{"compound": "amorphous Si3N4 surface with 4.3 NH2 nm⁻² and 4.3 NH nm⁻²", "system": "reaction C2F3O2* + H* → CF3COOH at a full inhibitor layer of CF3COOH (bound by CF3COOH + NH2* → C2O2F3* + NH3; 3.4 per nm²), 1.16 nm² periodic slab model", "method": "rev-vdW-DF2//r2SCAN+rVV10", "remark": "r2SCAN+rVV10 missed its lab check on layers' densities and losses; its edge-sharing tetrahedra may be unusually reactive; one patch of a glass that a learned potential made; the slab has a lower form", "reaction energy with products at infinite separation [eV]": 3.49}
{"compound": "clean (-111) surface of HfO2 in the monoclinic phase", "system": "band of the antisymmetric deformation of CH3 bonded to Si (6 modes per cell) at the reacting site after the step SiMe3(NMe2) → SiMe3* + NMe2*, slab model with a cell area of 1.3 nm²", "method": "rev-vdW-DF2", "remark": "not checked against measurements; the product may have lower forms", "IR intensity per cell from the dynamic dipole normal to the surface [km/mol]": 3.3}
{"compound": "4H-SiC (P63mc) doped with nitrogen to 1.3×10²¹ cm⁻³ (2.78% of the silicon sites)", "system": "ordered array of neutral impurities on quasi-cubic (k) sites, 4 nearest-neighbor C, pure host's r2SCAN lattice, local symmetry C_1h, spin-orbit coupling neglected", "method": "LAK on r2SCAN geometries", "remark": "not checked against measurements; another form is close in energy, and other methods may prefer it; one dopant per cell can't show mixed charge states", "free carriers per dopant in the host bands": 0.00}
{"compound": "formation of HF* and Al* from AlF* and H* on Rh(211)", "method": "rev-vdW-DF2", "remark": "this method puts whole depositions too far uphill", "surface reaction energy ΔE, each adsorbate in its own cell [eV]": 1.87}
{"compound": "the gas-phase dissociation Zn(OSiMe3)⁻ → Zn + OSiMe3⁻", "method": "ωB97M-V//ωB97X-D3(BJ)", "remark": "not checked against measurements", "reaction energy for dissociation at 0 K [eV]": 1.01}
{"compound": "amorphous InGaZnO4 (cooled at 270 K/ps)", "system": "O atom (bonded to 1 In, 1 Ga and 2 Zn; 2.49 Å from the defect) at an O vacancy holding one H (charge +1; as H on metal; the missing O was bonded to 2 In and 2 Ga; nearest metals Ga at 1.8 Å, In at 2.1 Å, Ga at 2.3 Å, In at 2.5 Å and In at 3.6 Å)", "method": "r2SCAN meta-GGA", "remark": "such values missed their lab check; a learned potential made the glass", "C_Q (e²qQ/h) of ¹⁷O [MHz]": 4.54, "asymmetry parameter η of the electric field gradient tensor": 0.89}
{"compound": "substitutional chlorine impurity (Cl_O) in amorphous In-Ga-Zn-O of composition In:Ga:Zn = 2:2:1", "system": "charge -1, as a chloride ion, with two electrons trapped near it, with Cl bonded to In at 2.62 Å, In at 2.68 Å, In at 2.80 Å", "method": "r2SCAN meta-GGA", "remark": "a learned potential made the glass; in a larger cell the conduction band may take its electrons", "highest harmonic vibrational frequency of the defect atoms (host fixed) [cm^-1]": 247, "Bader charge on that Cl atom [e]": -0.70}
{"compound": "4H-SiC", "space_group": "P63mc", "system": "interstitial Si, 4H polytype, charge +3, spin 1/2, about C3v symmetry, nucleus: C with 4 Si at 1.87 to 1.90 Å, 4.7 Å from the atom with the most spin, mean of 3 alike", "method": "HSE06 hybrid DFT", "remark": "this charge is never the stable one", "principal ¹³C hyperfine coupling constant of smallest magnitude [MHz]": 5.35, "intermediate-magnitude principal value of the ¹³C hyperfine tensor [MHz]": 5.39, "largest-magnitude principal value of the ¹³C hyperfine tensor [MHz]": 7.70, "core-polarization contribution to the ¹³C isotropic hyperfine coupling constant [MHz]": -0.63}
{"compound": "monoclinic zirconia", "space_group": "No. 14", "system": "Si–H complex (Si_Zr–H_i), charge state +1", "method": "r2SCAN meta-GGA", "O Bader charge (one atom, 1.2 Å from the defect center) [e]": -1.52, "O Bader charge (one atom, 1.9 Å from the defect center) [e]": -1.40, "average Bader charge of 2 O atoms 2.2 Å from the defect center [e]": -1.51, "O Bader charge (one atom, 2.5 Å from the defect center) [e]": -1.29, "O Bader charge (one atom, 2.6 Å from the defect center) [e]": -1.48, "O Bader charge (one atom, 2.7 Å from the defect center) [e]": -1.30}
{"compound": "O vacancy near the interface of HfO2 on SiO2 on Si(001)", "system": "site bound to 3 Hf in a-HfO2, 2.7 Å away from interface 2, the first between SiO2 and HfO2", "method": "HSE06 hybrid DFT", "remark": "one site in one model", "net spin magnetic moment in charge state +1 [μB]": 1, "shortest distance between Hf atoms on opposite sides of the vacancy, charge state +1 [Å]": 3.40, "Hirshfeld spin population of the most spin-polarized atom, Hf, charge state +1 [μB]": 0.26}
{"compound": "N at the Rh(111)/β-Si3N4(0001) coincidence interface", "system": "one impurity atom per 1.56 nm², near-coincidence match of 25:3 surface cells, in-plane rotation 30°, misfit accommodated by straining Si3N4 2% and 2%", "method": "RPBE", "remark": "the same calculation in r2SCAN missed its lab check; an idealized interface, with no sites tried inside the Si3N4; includes a transfer of charge that parted faces wouldn't have", "Δ(2γ_int) per solute atom in the Rice-Wang model, solute on the Si3N4 fracture surface (negative = embrittling) [eV]": 0.71}
{"compound": "polar orthorhombic (Pca21) ZrO2 with Gd on 6.25% of the cation sites and compensating vacancies on 1.56% of the O sites", "system": "biaxially strained (+1%) (111) film, one Zr30Gd2O63 special quasi-random supercell, monodomain state, direction 1 the long axis and direction 3 the polar axis, with P measured from fluorite", "method": "r2SCAN+rVV10", "remark": "not checked against measurements", "e33 piezoelectric coefficient [C m⁻²]": -0.86, "e31 piezoelectric coefficient [C m⁻²]": -1.05, "e32 piezoelectric coefficient [C m⁻²]": -1.69, "e15 piezoelectric coefficient [C m⁻²]": -0.06, "e24 piezoelectric coefficient [C m⁻²]": 0.86}
{"compound": "gaseous CHF2CN", "system": "name: difluoroacetonitrile", "method": "CCSD(T)//ωB97X-D3(BJ)", "remark": "not checked against measurements; the ion is at best metastable; a dipole-bound anion wouldn't show in this basis", "adiabatic electron affinity with substantial bond lengthening in the anion [eV]": -0.31}
{"compound": "the gas-phase reaction NbEtCl4 → NbCl4 + Et", "method": "a collision-limit estimate on r2SCAN-D4//PBE0-D3(BJ)", "remark": "not checked against measurements", "log10 of the upper-bound first-order rate constant (s⁻¹) in the high-pressure limit at 200 °C": 3.4, "log10 of the upper-bound first-order rate constant (s⁻¹) in the high-pressure limit at 300 °C": 6.2, "log10 of the upper-bound first-order rate constant (s⁻¹) in the high-pressure limit at 400 °C": 8.1}
{"compound": "amorphous In-Ga-Zn oxide (In:Ga:Zn = 5:1:6)", "system": "Ga atom (bonded to 4 O; 3.71 Å from the defect) at an O vacancy (charge +2; the missing O was bonded to 2 In and 2 Zn; nearest metals In at 2.2 Å, Zn at 2.2 Å, Zn at 2.2 Å, In at 2.3 Å and Zn at 3.6 Å)", "method": "HSE06 on r2SCAN geometries", "remark": "such values missed their lab check; a learned potential made the glass; includes a lasting rearrangement of the glass", "⁷¹Ga quadrupolar coupling constant C_Q [MHz]": 35.0}
{"compound": "the gas-phase ligand exchange NbCl5 + AlH3 → NbHCl4 + AlH2Cl", "method": "r2SCAN-D4//ωB97X-D3(BJ)", "remark": "not checked against measurements", "ΔH_r(T = 298 K) [kJ mol⁻¹]": -53.4}
{"compound": "extra Al atom in amorphous SiOₓ with x = 1.5", "system": "averaged over the lowest-energy site in each cell", "method": "r2SCAN meta-GGA", "remark": "not checked against measurements; the glass is a bond-switching model; inside a band", "(3+/+) level relative to the valence band maximum [eV]": -0.39}
{"compound": "gaseous Rh(C5Me5)(CO)2", "system": "name: dicarbonyl(pentamethylcyclopentadienyl)rhodium", "method": "ωB97M-V//ωB97X-D3(BJ)", "C 2p weight in the excess-electron MO of the relaxed anion [%]": 41, "Rh 4d weight in the excess-electron MO of the relaxed anion [%]": 30, "C 2s weight in the excess-electron MO of the relaxed anion [%]": 11, "O 2p weight in the excess-electron MO of the relaxed anion [%]": 9, "share of the attached electron's orbital in the relaxed anion not accounted for by the isolated atoms' occupied shells [%]": 7, "root-mean-square (RMS) radius of the orbital occupied by the extra electron in the geometry-optimized anion [Å]": 2.2}
{"compound": "fluorinated (111) surface of cubic bixbyite In2O3, 3.4 F atoms/nm²", "system": "reaction In* + 3 F* + H2(g) → In vacancy + InHF2(g) + HF(g) at a top In atom (originally bonded to 3 O and 3 F), in-plane supercell area: 1.78 nm2", "method": "rev-vdW-DF2//r2SCAN+rVV10", "remark": "r2SCAN+rVV10 missed its lab check on which materials etch", "ΔE_rxn per atom removed (overall reaction) [eV]": 5.58}
{"compound": "gas-phase DI process e⁻ + IrF(NH2) → 2e⁻ + IrF⁺ + NH2", "method": "CCSD(T)//ωB97X-D3(BJ)", "remark": "not checked against measurements; a ground state's spin is unsure", "thermochemical reaction threshold ΔE(0 K) [eV]": 13.21}
{"compound": "gas-phase electron-impact dissociative ionization TiOF2 + e⁻ → O⁺ + TiF2 + 2e⁻", "method": "r2SCAN-D4//ωB97X-D3(BJ)", "remark": "not checked against measurements", "thermochemical reaction threshold ΔE(0 K) [eV]": 20.64}
{"compound": "AlN(0001) fully covered by NH2 and NH3 in a 3:1 ratio, one per top Al site", "system": "reaction Hacac → C5H7O2* + H* (Hacac = acetylacetone (enol)), 1.00 nm² periodic slab model", "method": "optB88-vdW//r2SCAN+rVV10", "remark": "not checked against measurements; the polar slab has an unscreened field", "reaction energy with the products still adsorbed, referenced to the separated reactants [eV]": -0.66}
{"compound": "reaction SiH4* + Cl* → SiH3* + HCl* on the Ni/Si-terminated NiSi(111) surface", "method": "harmonic transition-state theory on r2SCAN+rVV10//rev-vdW-DF2", "remark": "the same calculation in rev-vdW-DF2 missed its lab check on barriers; DFT didn't follow the whole path", "base-10 logarithm of the per-site forward rate constant in s⁻¹ at 200 °C and unit coverages": -2.0, "base-10 logarithm of the per-site forward rate constant in s⁻¹ at 300 °C and unit coverages": 0.3, "base-10 logarithm of the per-site forward rate constant in s⁻¹ at 400 °C and unit coverages": 1.8, "lg(k_rev/s⁻¹) at 300 °C, site-normalised, unit coverages": 6.5}
{"compound": "gaseous CHBrI2", "system": "name: bromodiiodomethane", "method": "B2GP-PLYP-D3(BJ)//ωB97X-D3(BJ)", "vertical ionization potential [eV]": 9.20}
{"compound": "adsorbed Au atom (Au_ad) on free-standing monolayer 1T-HfSe2", "method": "r2SCAN+rVV10", "remark": "such values missed their lab check", "(+/0) level relative to the valence band maximum [eV]": 0.75, "(+/0) level's depth below the conduction band minimum [eV]": 0.20, "ε(+1/0) − E_vac [eV]": -5.14, "(0/-) level relative to the valence band maximum [eV]": 0.94, "(0/-) level's depth below the conduction band minimum [eV]": 0.01, "ε(0/-1) − E_vac [eV]": -4.96}
{"compound": "reaction of adsorbed Al(CH3)3Cl with adsorbed MoCl3 to form adsorbed Al(CH3)2Cl and Mo(CH3)Cl3 on Mo(111)", "method": "RPBE//rev-vdW-DF2", "remark": "this method puts whole depositions too far uphill", "surface reaction energy ΔE, each adsorbate in its own cell [eV]": -0.40}
{"compound": "gaseous La(acac)3", "system": "acac: acetylacetonato", "method": "PBE0-D3(BJ)", "R(La-O), central atom-ligand [Å]": 2.400, "central La atomic charge from intrinsic atomic orbitals [e]": 1.40, "QTAIM charge on the central La [e]": 2.33}
{"compound": "clean GaAs(110)", "system": "reaction In (adatom) + Ga (top layer) → In (top layer) + Ga (adatom) (an adatom's exchange into the top layer), 1.35 nm² cell", "method": "transition-state theory on HSE06-D3(BJ)//r2SCAN+rVV10", "remark": "not checked against measurements", "base-10 logarithm of the barrier-crossing rate constant in s⁻¹ at 400 °C": 1.3, "base-10 logarithm of the barrier-crossing rate constant in s⁻¹ at 550 °C": 3.4, "base-10 logarithm of the barrier-crossing rate constant in s⁻¹ at 700 °C": 4.9}
{"compound": "RuAl", "space_group": "Pm-3m", "system": "free-standing 1.56 nm diameter [111] nanowire, 74 atoms per repeat, as Al37Ru37, 300 K, current along the wire", "method": "PBEsol on rescaled r2SCAN geometries", "remark": "not checked against measurements; functionals differ widely on its moments; the k-mesh may miscount a channel", "ballistic conductance G_b with E_F shifted by -0.2 eV [G₀]": 17.2, "ballistic conductance G_b with E_F shifted by -0.1 eV [G₀]": 13.9, "ballistic conductance G_b with E_F shifted by +0.1 eV [G₀]": 12.3, "ballistic conductance G_b with E_F shifted by +0.2 eV [G₀]": 10.8}
{"compound": "substitutional Hf (Si site, 4.2 Å deep) in Si-terminated RhSi(011) (MnP prototype)", "system": "lattice constants ordered b < a < c", "method": "RPBE on rescaled rev-vdW-DF2 geometries", "remark": "the same calculation in rev-vdW-DF2 missed its lab check on pure metals; a whole plane shifted sideways, so it may depend on the slab's size", "ΔE_sub (Hf from Hf(s), Si to Si(s)) [eV]": 1.15}
{"compound": "gaseous FeCpH(CO)2", "system": "name: dicarbonyl(cyclopentadienyl)hydridoiron", "method": "PBE0-D3(BJ)//ωB97X-D3(BJ)", "remark": "not checked against measurements", "vertical ionization potential [eV]": 7.84, "IP_ad [eV]": 7.45, "VDE of the anion [eV]": 0.80}
{"compound": "N on Si's site in free-standing monolayer WSi2N4", "method": "HSE06 hybrid DFT", "remark": "such values missed their lab check", "(0/-) level relative to the valence band maximum [eV]": 0.85, "(0/-) level's depth below the conduction band minimum [eV]": 1.79, "ε(0/-1) − E_vac [eV]": -4.63}